r²SCAN+D3(BJ) run on NaLi3H4Se4 in C2 (remark: doubtful: it includes the strain energy of another functional's geometry) finished: formation energy referenced to the Cc phases of LiHSe and NaHSe = 6.318 meV per atom